When ScBr3 + SiH2Cl2 → Sc(SiHCl2)Br2 + HBr (silylation, gas phase) is calculated with ωB97X-D3(BJ), the Sc-Br distance (reacting bond in the first reactant) is 2.41 Å, the Sc-Br Mayer bond order (reacting bond in the first reactant) is 1.12, the Hirshfeld charge on the Sc in the first reactant is 0.59 e, the H-Si distance (reacting bond in the second reactant) is 1.47 Å and the H-Si Mayer bond order (reacting bond in the second reactant) is 0.94.
When the ScBr3···SiH4 precursor complex on the gas-phase silylation pathway to Sc(SiH3)Br2 + HBr (singlet) is calculated with ωB97X-D3(BJ), the Sc-Br distance (bond that the reaction breaks) is 2.42 Å, the Sc-Br Mayer bond order (bond that the reaction breaks) is 1.12, the H-Si distance (bond that the reaction breaks) is 1.52 Å, the H-Si Mayer bond order (bond that the reaction breaks) is 0.71, the Sc-Si distance (bond that the reaction forms) is 3.12 Å and the Sc-Si Mayer bond order (bond that the reaction forms) is 0.22.
When the gas-phase ligand-exchange reaction ScBr3 + Al(CH3)3 → Sc(CH3)Br2 + Al(CH3)2Br is calculated with ωB97X-D3(BJ), the Sc-Br distance (reacting bond in the first reactant) is 2.41 Å, the Sc-Br Mayer bond order (reacting bond in the first reactant) is 1.12, the Hirshfeld charge on the Sc in the first reactant is 0.59 e, the Al-C distance (reacting bond in the second reactant) is 1.96 Å, the Al-C Mayer bond order (reacting bond in the second reactant) is 1.05 and the Hirshfeld charge on the Al in the second reactant is 0.59 e.
We ran ωB97X-D3(BJ) on the insertion reaction ScBr3 + SiH2 → Sc(SiH2Br)Br2 in the gas phase (remark: the bond is only partly broken in the product) and found that its Sc-Br distance (broken bond, in the product) is 2.60 Å, its Sc-Br Mayer bond order (broken bond, in the product) is 0.58, its Sc-Si distance (new bond in the product) is 2.62 Å, its Sc-Si Mayer bond order (new bond in the product) is 0.74, its Si-Br distance (new bond in the product) is 2.41 Å and its Si-Br Mayer bond order (new bond in the product) is 0.73.
When the abstraction ScBr3(g) + SiH3(g) → ScBr2(g) + SiH3Br(g) is calculated with ωB97X-D3(BJ), the Sc-Br distance (reacting bond in the first reactant) is 2.41 Å, the Sc-Br Mayer bond order (reacting bond in the first reactant) is 1.12 and the Hirshfeld charge on the Sc in the first reactant is 0.59 e.
We ran ωB97X-D3(BJ) on the entrance-channel complex of the gas-phase ScBr3 + Al(CH3)2Cl → ScBr2Cl + Al(CH3)2Br exchange reaction (singlet) and found that its Sc-Br distance (bond that the reaction breaks) is 2.54 Å, its Sc-Br Mayer bond order (bond that the reaction breaks) is 0.73, its Al-Cl distance (bond that the reaction breaks) is 2.11 Å, its Al-Cl Mayer bond order (bond that the reaction breaks) is 1.17, its Sc-Cl distance (bond that the reaction forms) is 4.47 Å and its Sc-Cl Mayer bond order (bond that the reaction forms) is 0.00.
When the gas-phase protolysis ScBr3 + HI → ScBr2I + HBr is calculated with ωB97X-D3(BJ), the Sc-Br distance (reacting bond in the first reactant) is 2.41 Å, the Sc-Br Mayer bond order (reacting bond in the first reactant) is 1.12, the Hirshfeld charge on the Sc in the first reactant is 0.59 e, the H-I distance (reacting bond in the second reactant) is 1.61 Å and the H-I Mayer bond order (reacting bond in the second reactant) is 0.99.